Simulation summary

At the r²SCAN+SOC level, neutral antisite palladium on the germanium sublattice (next to 6 Nb and 3 Pd) in NbPdGe (P$\bar{6}$2m, No. 189) (27-atom supercell) shows a DOS within ~0.4 eV of E$_F$ of 0.663 states/eV per atom.

At the LDA level, substitutional molybdenum on the titanium site (16-fold site) in η-Ti$_4$Ni$_2$O (1 of 16 replaced) shows a DOS within ~0.4 eV of E$_F$ of 1.031 states/eV per atom, a DOS spin polarization near E$_F$ of 0.52 %, a total spin moment per cell of 0.583 Bohr magnetons and a largest local magnetic moment (spin contribution) of 0.073 Bohr magnetons.

At the HSE12s level, ordered Hf$_{0.5}$Ti$_{0.5}$Cr$_2$ (F$\bar{4}$3m, No. 216) shows a DOS within ~0.4 eV of E$_F$ of 0.489 states/eV per atom.

At the GGA-PBEsol level, substitutional gold on the iridium site (site 2 of 3) in Y$_2$FeIr$_4$P$_3$ (C222, No. 21) (1 of 12 replaced) shows a DOS within ~0.4 eV of E$_F$ of 0.443 states/eV per atom, a DOS spin polarization near E$_F$ of 6.02 %, a total spin moment per cell of 7.183 Bohr magnetons and a largest local magnetic moment (spin contribution) of 2.298 Bohr magnetons.

At the r²SCAN+rVV10 level, Pb substituting for Al in Sr6Zn5Al (P2/m) (1 in 4) shows a DOS within ~0.4 eV of E$_F$ of 0.639 states/eV per atom.

According to HSE, substitutional aluminum on the gallium site in TiNb$_6$Ga (Amm2, No. 38) (1 of 4 replaced) has a DOS within ~0.4 eV of E$_F$ of 0.853 states/eV per atom.

At the optB88-vdW level, substitutional zinc on the aluminum site in CsCl-type CoAl (1 of 16 replaced) shows a DOS within ~0.4 eV of E$_F$ of 0.434 states/eV per atom.

According to LDA, a neutral Co-on-Ga antisite (site 2 of 3) in Y4CoGa3 (Pmm2) (32-atom cell) has a DOS within ~0.4 eV of E$_F$ of 1.033 states/eV per atom.

According to HSE12, a neutral Pd vacancy in PtPdAuBi (F-43m) (32-atom cell) (remark: doubtful) has a DOS within ~0.4 eV of E$_F$ of 0.287 states/eV per atom.

According to HISS, a neutral gold self-interstitial in Sr$_2$Au$_3$Ga$_6$ (P31m, No. 157) (33-atom supercell) has a DOS within ~0.4 eV of E$_F$ of 0.323 states/eV per atom.

At the r²SCAN level, substitutional gold on the copper site in Ba$_2$Sr$_2$Cu (P4/mmm, No. 123) (25% Au-doped) shows a DOS within ~0.4 eV of E$_F$ of 1.036 states/eV per atom.

At the rSCAN level, a neutral W vacancy (site 1 of 2) in NbW2MoS8 (Pmm2) (24-atom cell) shows a DOS within ~0.4 eV of E$_F$ of 0.532 states/eV per atom.